Computed values

We ran DFT (PBEsol) on the band of the symmetric C-H stretch of CH3 bonded to Al (4 modes per cell) at the reacting site after the step O-SiMe3* + Al2Me6 → O-Al2Me5* + SiMe4 (earlier: SiMe3(NMe2) binds at O-H and loses NMe2 as HNMe2) on α-cristobalite SiO2(101) with 4.9 single silanols per nm² (1.6 nm² cell) (remark: not checked against measurements; the product may have lower forms) and found that its per-cell infrared absorption intensity for light polarized normal to the surface is 3.9 km/mol.